Computed values

When the point defect Li_In in bixbyite indium(III) oxide (charge -1, spin 1/2, on the In site with 6 O at a mean 2.19 Å, about C1 symmetry, nucleus: In with 6 O at 2.13 to 2.26 Å, 2.26 Å from the atom with the most spin) is calculated with PBEsol on HSE06 geometries (remark: this charge is never the stable one), the quadrupole coupling eQVzz/h of ¹¹⁵In is 146 MHz and the net spin on the atom (in its Voronoi cell) is -0.005 electrons.
When the Al_Ga-Zn_Ga associate in IGZO (space group P2/m) (Ga and Zn ordered in rows, charge 0, spin 1/2, about Cs symmetry, nucleus: In with 6 O at 2.15 to 2.23 Å, 4.42 Å from the atom with the most spin, mean of 2 alike) is calculated with HSE06 (remark: the sign means little, as η is near 1), the quadrupole coupling eQVzz/h of ¹¹⁵In is 153 MHz and the field-gradient asymmetry η is 0.91.